Computed values

monoclinic ordered PbS0.25Se0.25Te0.5 in P2/m
functional: PBE
Hill shear modulus: 25.56 GPa
Young's modulus E in the Hill approximation: 64.12 GPa